Within r2SCAN molecular dynamics, a recoil event initiated on the nitrogen sublattice of boron nitride (hexagonal BN structure, bonded to 3 B, 192-atom cell at 0 K, at r2SCAN+rVV10's lattice, kicked about 3° off [-1010], 3° from pointing at a bonded neighbour, on a line that passes 0.1 Å from the B atom 1.4 Å ahead, one trajectory after a recoil of 88.7 eV) is found to have a PKA displacement at t = 2.27 fs of 0.73 Å, a PKA displacement at t = 3.75 fs of 0.94 Å, a PKA displacement at t = 5.07 fs of 0.98 Å, a PKA displacement at t = 7.7 fs of 0.98 Å, a PKA displacement at t = 11.78 fs of 0.89 Å and a PKA displacement at t = 17.43 fs of 0.71 Å.

Within BEEF-vdW on rev-vdW-DF2 geometries, an ordered monolayer of the thiol C8H18S (R-SH → RS* + ½ H2, R = octyl) on bare β-Mo2N(001) (5.54 molecules per nm², 1 per cell) (remark: not checked against measurements; r2SCAN+rVV10's magnetism here may be an artefact; the uncoated surface has a lower, rebuilt form) is found to have a reaction energy per molecule relative to the uncoated surface and gas-phase molecules (negative = favorable) of -2.02 eV.

Within CCSD(T)//ωB97X-D3(BJ), gaseous InCl2(NC4H8) (name: dichloro(pyrrolidino)indium) (remark: not checked against measurements) is found to have a vertical ionization potential of 8.60 eV, an E(neutral) − E(anion) with both at the neutral equilibrium geometry of 0.48 eV, an EA (adiabatic) of 1.82 eV and a first VDE of the corresponding monoanion of 2.60 eV.

Vacancy-assisted antimony migration in N2 Ta1 Ti1 (space group No. 141) (ordered-alloy cell, substitutional defect at N as a complex with a N monovacancy) was studied in DFT-r2SCAN, where its net Bader charge of the Sb atom in the transition state equals -0.97 e, its magnetic moment of Sb at the transition state equals 0 Bohr magnetons, its transition-state relaxation volume equals 25.2 Å^3, its shortest Sb-Ti interatomic distance at the saddle point equals 2.43 Å, its shortest Sb-Ta interatomic distance at the saddle point equals 2.49 Å and its shortest Sb-N interatomic distance at the saddle point equals 2.56 Å.

The ligand transfer Cl* + Zn(C2H5)2 → C2H5* + ZnCl(C2H5), which hands C2H5 to a top Ga atom (originally bonded to 3 N and 2 Cl) on GaN(0001), with three Cl for every four top Ga atoms (1.05 nm² cell) was studied in RPBE//r2SCAN+rVV10 (remark: not checked against measurements; the polar slab has an unscreened field), where its adsorption energy of the reactant in the initial state, negative when bound equals 1.25 eV and its energy of the adsorbed product state with respect to the separated reactants equals 1.18 eV.

Within DFT-PBEsol, the band of the O-H stretch of OH bonded to Ga (one mode per cell) at the reacting site before the step O-AlCl2* + H2O → O-AlCl(OH)* + HCl (earlier: AlCl3 monomer binds at O-H and loses Cl as HCl) on InGaZnO4 (amorphous, surface OH: 6.9 nm⁻²) (1.2 nm² surface cell) (remark: not checked against measurements; one small patch, and a learned potential made the glass) is found to have an integrated IR absorption intensity per cell, polarised along the surface normal of 9.6 km/mol.

A Ti atom (bonded to 1 C at 2.12 Å, 4 Al at 2.80 to 3.05 Å and 4 Ti at 2.90 to 2.93 Å; 2.1 Å from the defect's centre; 4.1 Å into the electrode from the electrode's outer plane) at a C vacancy (2.0 Å into the electrode from the electrode's outer plane) in a stack of amorphous HfO2 between Ti3AlC(001) electrodes was studied in PBEsol ΔSCF on r2SCAN geometries (remark: atoms' shifts narrowly missed their lab check; one small model of the interface; the stack's own moments are left out), where its Ti 2p BE shift vs. the same atom without the defect equals -0.18 eV, its initial-state contribution to the Ti 2p core-level shift relative to the same atom without the defect equals -0.10 eV and its Ti 2p ΔBE, final-state part (with defect minus without, same atom) equals -0.08 eV.

Within HSE06 ΔSCF, a Si atom (bonded to 2 Si at 2.31 to 2.35 Å and 1 Ge at 2.40 Å; 2.4 Å from the defect's centre; 1.7 Å into the Si0.75Ge0.25 from the Si0.75Ge0.25/SiO2 interface at the channel's upper face) at a Si vacancy with added 3 H (charge -1; 3.2 Å into the Si0.75Ge0.25 from the Si0.75Ge0.25/SiO2 interface at the channel's upper face) in a stack of HfO2/SiO2 on (001) Si0.75Ge0.25 coherently strained to silicon (remark: atoms' shifts narrowly missed their lab check; one small model of the interface; the alloy is an ordered stand-in; the frozen core made Si's shifts 12% too large in test molecules) is found to have a Si 2p BE shift vs. the same atom without the defect of -1.39 eV.

Within HSE06 + transition-state theory with a kT/h prefactor, a V_O defect in the vicinity of the interface between a-Al2O3 and the (11-20) surface of ZnO (5.5 Å into the ZnO from interface 1, total charge +2, reaction: H in the O vacancy + H on a nearby anion → the vacancy + H2) (remark: one path at one site in one model; the reactants have a lower arrangement; not checked against measurements) is found to have a log₁₀ of the forward reaction rate (s⁻¹) including zero-point energy at 125 °C of -1.1 and a log₁₀ of the forward reaction rate (s⁻¹) including zero-point energy at 400 °C of 4.9.

Within DFT-r2SCAN, Cu3 Sn1 (space group No. 59) (D0a, axes ordered b < c < a, [001] tension with all other stress components relaxed to zero) is found to have a strain energy at 1% tensile strain of 0.3 meV/atom, a strain energy at 2.5% tensile strain of 2.0 meV/atom, a strain energy at 5% tensile strain of 7.6 meV/atom, a strain energy at 7.5% tensile strain of 16.5 meV/atom, a strain energy at 10% tensile strain of 27.8 meV/atom and a strain energy at 12.5% tensile strain of 40.3 meV/atom.

a 5-atom In cluster on bare InP(110) (lowest form found, unreacted with the surface) was studied in DFT-PBEsol (remark: the same calculation in r2SCAN+rVV10 missed its lab check; the flat form isn't level), where its energy gain per atom on clustering of isolated adatoms (positive if clustering is favorable) equals 0.35 eV, its detachment energy of one atom to an isolated adatom equals 0.48 eV, its cluster binding energy per atom with respect to atoms in vacuum (> 0 if bound) equals 2.48 eV and its E_3 + E_2 − E_N (adsorbed clusters, N the total number of atoms) equals 0.66 eV.

Within PBEsol ΔSCF on r2SCAN geometries, Zn on Ga's site next to interstitial H in zinc-blende GaAs (space group F-43m) (charge 0, atom: Zn with 1 H at 1.87 Å and 3 As at 2.38 to 2.39 Å, part of the defect) (remark: such values missed their lab check, which had only other elements; one k-point can split like atoms by about 0.3 eV) is found to have a Zn 2p BE shift referenced to the zinc-on-gallium defect with charge -1 of 0.70 eV.

Within r2SCAN+rVV10, the etch step COF2(g) → COF (on 1 Ge and 1 Si) + F (on 1 Si) (COF2 breaking its C-F bond) on bare Si0.5Ge0.5(100), with buckled dimers (p(2×2)) (1.22 nm² cell) (remark: one random arrangement of the alloy; the saddle covers only a later part of the step) is found to have a ΔE_ZPE of the transition state vs. separated reactants of -0.01 eV.

Interstitial Zn in 4H-SiC (space group P63mc) (4H polytype, charge +2) was studied in r2SCAN + T-matrix (remark: not checked against measurements; the defect's scattering is probably a little low; a charged defect's resonance can depend on the cell's size), where its f_res,min from the phonon scattering phase shifts, sharp or broad resonance equals 5.3 THz.

Within DFT-r2SCAN, a free-standing 1.32 nm thick (100) film of TaN (space group Fm-3m) (6 atomic layers, 300 K, current along [001]) (remark: not checked against measurements) is found to have a ballistic conductance per unit width G/W of 16.6 G₀/nm, a Sharvin conductance per unit area of 0.973 ×10¹⁵ S/m², a ratio of ballistic conductance per cross-sectional area to that of the bulk of 0.655 and a conductivity normalised by its bulk value at the same constant τ of 0.529.

Within r2SCAN on r2SCAN+rVV10 geometries, a surface O atom (bonded to H and Si, and to Mo of the adsorbate; donating an H bond to O; 0.3 Å below the adsorbate-free surface's top heavy atom) beside intact adsorbed MoCl5 on α-cristobalite SiO2(101) with 4.9 Q³ silanols/nm² (adsorbate coverage of 0.61 per nm²) is found to have a net Bader charge of the oxygen atom in the ground state of -1.48 e and a final-state Bader charge of O, including the core-hole charge of -0.94 e.

Within HISS, the point defect N_O in rhombohedral lanthanum aluminium oxide (space group No. 167) (M_tot = 1 μ_B at q = 0, M_tot = 0 μ_B at q = -1) is found to have a configuration-coordinate difference ΔQ between the q = 0 and q = -1 equilibrium geometries of 2.68 amu^½ Å and a max. atomic displacement, 0/-1 of 0.12 Å.

Within r2SCAN-D4/SMD//B3LYP-D4, the aqueous cleavage of the Si-Si bond of SiH(SiH3)F-SiH3 (a cluster model of silicon) by NH2O⁻ (3 further explicit waters, etchant at 1 mol/L, associative path) (remark: this method missed its lab check) is found to have a Gibbs free energy of association of the separated reactants into the reactant complex at 25 °C of 21.8 kJ mol⁻¹, a ΔG(INT1, adduct) at 25 °C relative to separated reactants of -33.8 kJ mol⁻¹, a G_rel of intermediate 2 after bond scission and attachment of a new group to the center (25 °C, reference: separated reactants) of 16.1 kJ mol⁻¹, a ΔG‡ for Si-O bond formation via TS3 measured from the separated reactants at 25 °C of 25.0 kJ mol⁻¹, a ΔG(isolated reactants → IM3) at 25 °C (bond broken and new group on the center in IM3) of 16.9 kJ mol⁻¹ and a ΔG_PC relative to isolated reactants (T = 25 °C) of -123.8 kJ mol⁻¹.

B_Si–P_Si in hafnium(IV) silicate (space group No. 141) (charge 0, Cs symmetry, local vibrational mode: the 5th highest of 6, in a phonon gap) was studied in DFT-r2SCAN, where its kinetic energy distribution (KED) fraction for the B atom in the defect equals 0.68, its fraction of the mode's kinetic energy on an O atom 1.51 Å from the defect's B (largest fraction among 4 such atoms) equals 0.08, its fractional contribution to the mode's kinetic energy from the 2nd largest contributor of 4 oxygen atoms 1.51 Å from the defect's boron equals 0.04, its kinetic energy distribution (KED) fraction for the 3rd most contributing of 4 O atoms located 1.51 Å from the defect B equals 0.03, its mode kinetic energy fraction on the 4th largest contributor of the 4 O neighbours 1.51 Å from the defect's B equals 0.03 and its tilt of the defect B atom's oscillation direction away from the c-axis equals 78 degrees.

the elementary step Al(CH3)2* → Al(CH3)* + CH3* over the Al/Rh termination of RhAl(110) after deposition of 9.9 Al atoms per nm² (supercell area of 1.01 nm²) was studied in harmonic transition-state theory on r2SCAN+rVV10//rev-vdW-DF2 (remark: the same calculation in rev-vdW-DF2 missed its lab check on clean surfaces' barriers; the saddle is mainly another motion than the bond's breaking), where its log10 k_f(200 °C) in s⁻¹ equals 12.7, its log10 k_f(300 °C) in s⁻¹ equals 12.7, its log10 k_f(400 °C) in s⁻¹ equals 12.7 and its common logarithm of the rate constant of the back reaction in s⁻¹ per site, at 300 °C and unit coverages equals 2.1.

C_As–V_B in c-boron monoarsenide (charge 0, C3v symmetry, local vibrational mode: the 3rd highest of 5, mostly of atoms other than the defect's C, 2-fold degenerate, in a phonon gap) was studied in RPBE at r2SCAN's lattice (remark: its lab check passed, but had no case like this; another spin is lower in r2SCAN), where its harmonic vibrational frequency (64-site supercell, single k-point) equals 535 cm⁻¹.

gaseous V(OH)(OEt)3 (name: triethoxo(hydroxo)vanadium) was studied in binary-encounter-Bethe (BEB) theory on Hartree-Fock orbitals with an ωB97M-V threshold (remark: not checked against measurements), where its peak electron-impact TICS equals 24.5 Å² and its electron kinetic energy at the ionisation cross-section peak (E_peak) equals 86 eV.

Zr at the coincidence interface of Rh(111) with O-terminated α-quartz SiO2(0001) (one solute atom per 0.81 nm², matched at 13:4 surface cells, rotated by 13.9°, SiO2 strained by -1.5% and -1.5%) was studied in DFT-PBEsol (remark: not checked against measurements; an idealized interface, with no sites tried inside the SiO2), where its solute segregation energy to the lowest-energy site from a substitutional site in bulk Rh (negative if bound) equals -3.64 eV.

Within HSE06 on r2SCAN geometries, an O atom (bonded to 1 In, 1 Ga and 1 Zn; 3.07 Å from the defect) at an O vacancy holding two H (charge 0; as two H on metals; the missing O was bonded to 1 Ga and 3 Zn; nearest metals Zn at 1.9 Å, Zn at 2.0 Å, Zn at 2.5 Å, Ga at 3.2 Å and Zn at 3.3 Å) in amorphous In-Ga-Zn oxide (In:Ga:Zn = 2:1:3) (remark: such values missed their lab check; a learned potential made the glass) is found to have a C_Q (e²qQ/h) of ¹⁷O of 5.95 MHz.

Zn-site-doped InGaZnO4 (R3m, Zr/(Zr + Zn) = 4 at.%, N_Zr = 4.9×10²⁰ cm⁻³) (crystalline, separate Ga and Zn layers, periodic dopants (q = 0), undoped r2SCAN cell, w/o SOC) was studied in LAK on r2SCAN geometries (remark: the same calculation in HSE06 missed its lab check), where its theoretical doped-minus-undoped band gap difference using the host-like band edges equals 0.013 eV.

grain-boundary diffusion of Cl along the (10-12)[1-210] symmetric tilt boundary of hcp Ru was studied in DFT-r2SCAN (remark: this method missed its lab check), where its substitutional Cl energy relative to the most stable Cl site there equals 0.00 eV, its relative stability of the Cl_Ru–V_Ru pair (energy above the most stable Cl state there) equals 0.56 eV and its interstitial or interstitialcy Cl defect energy, with the most stable Cl state there as zero equals 1.01 eV.

A Si atom (bonded to 4 Cl) of intact adsorbed SiCl4 on bare β-Si3N4(10-10) (coverage 0.76 per nm²) was studied in r2SCAN+rVV10 (remark: at best metastable, as a reacted form is lower), where its shortest Si–Cl bond length equals 1.98 Å, its longest Si-Cl bond distance equals 2.14 Å and its z − z(top heavy atom of the adsorbate-free surface) equals 3.5 Å.

Within transition-state theory with Eckart tunneling on ωB97M-V//ωB97X-D3(BJ), gas-phase oxidative addition of Si2H6 at Rh(hfac)(CO)2 to form Rh(SiH3)2(hfac)(CO)2 (hfac: hexafluoroacetylacetonate) (remark: this method missed its lab check on rates; may be far slower at low pressure) is found to have a log10 k at 100 °C (high-pressure limit, k in cm³ molecule⁻¹ s⁻¹) of -24.5, a log10 k at 200 °C (high-pressure limit, k in cm³ molecule⁻¹ s⁻¹) of -22.5, a log10 k at 300 °C (high-pressure limit, k in cm³ molecule⁻¹ s⁻¹) of -21.1 and a log10 k at 400 °C (high-pressure limit, k in cm³ molecule⁻¹ s⁻¹) of -20.1.

Within G0W0@ωB97X-D3(BJ)//ωB97X-D3(BJ), gaseous PdCl2(cod) (name: dichloro(1,5-cyclooctadiene)palladium) (remark: not checked against measurements) is found to have an electron binding energy of occupied level 1, numbered downward from the highest with degenerate levels taken together of 9.3 eV, an electron binding energy of occupied level 2, numbered downward from the highest with degenerate levels taken together of 9.3 eV, an electron binding energy of occupied level 3, numbered downward from the highest with degenerate levels taken together of 9.7 eV, an electron binding energy of occupied level 4, numbered downward from the highest with degenerate levels taken together of 10.0 eV, an electron binding energy of occupied level 5, numbered downward from the highest with degenerate levels taken together of 10.5 eV and an electron binding energy of occupied level 6, numbered downward from the highest with degenerate levels taken together of 10.7 eV.

Within rev-vdW-DF2 with HSE06 band edges, Si on In's site in InAlP2 (space group P-4m2) (with the pure elements as reservoirs) (remark: not checked against measurements) is found to have a defect formation energy E^f for a mid-gap Fermi level of 0.32 eV and a lowest-formation-energy charge state at midgap of 1 e.

Within rev-vdW-DF2, SiHCl3 on Co/Si-terminated CoSi(100) in the presence of preadsorbed silicon (13.7 × 10¹⁴ atoms/cm²) (supercell area of 1.17 nm²) (remark: this method missed its lab check on clean surfaces) is found to have an energy of adsorption (negative = exothermic) of -0.44 eV.

A Ga atom (bonded to 4 O at 1.77 to 1.88 Å) in amorphous Ga-Zn oxide (Ga:Zn = 5:1) (defect-free, quenched sample 3) was studied in r2SCAN with semicore states (remark: such values missed their lab check; a learned potential made the glass), where its NQCC C_Q for Ga-71 equals -27.4 MHz.